Calculated properties

The (100) surface of TiNb3Ga2 [Cmmm] (10.7 Å film) was studied in HSE06 hybrid DFT (remark: doubtful: it includes the strain energy of another functional's geometry), where its surface energy equals 2.22 J/m².
Within r2SCAN+rVV10, the (001) surface plane of Pd2Pt3Fe4 [C2/m] (t_film = 23.0 Å) is found to have a surface energy of 2.47 J/m².
The (100) surface plane of PdBaSi3 [I4mm] (t_film = 6.6 Å) was studied in HISS (remark: doubtful: it includes the strain energy of another functional's geometry), where its surface energy equals 0.83 J/m².
The (110) surface plane of Bi2SnIn2Ca [Pmc21] (t_film = 4.2 Å) was studied in r2SCAN meta-GGA, where its surface energy equals 0.38 J/m².
The (110) surface of KAuC2 [P4/mmm] (9.0 Å film) was studied in optB88-vdW (remark: doubtful: it includes the strain energy of another functional's geometry), where its surface energy equals 0.27 J/m².
The (010) surface plane of AlNi2Pt3 [Cmmm] (t_film = 11.6 Å) was studied in r2SCAN meta-GGA (remark: doubtful), where its surface energy equals 2.06 J/m².
Within GAM, the (001) surface of ScZrGe [P4/nmm] (22.5 Å film) is found to have a surface energy of 0.77 J/m².
The (110) surface plane of Zn2Ca3Si4 [C2/m] (t_film = 7.7 Å) was studied in r2SCAN meta-GGA, where its surface energy equals 1.01 J/m².